Computed values

According to PBE, Fe3CoB4 (space group C222) has a mean density of states in a window of roughly ±0.4 eV centred on E<sub>F</sub> of 0.690 states/eV per atom, a spin polarization ratio near the Fermi energy of -56.43 % and a maximum spin magnetic moment on a single atom of 1.459 μ_B. At the BLYP level, orthorhombic titanium niobium nitride (TiNb<sub>5</sub>N<sub>6</sub>) (space group Cmmm) shows a mean density of states in a window of roughly ±0.4 eV centred on E<sub>F</sub> of 0.498 states/eV per atom.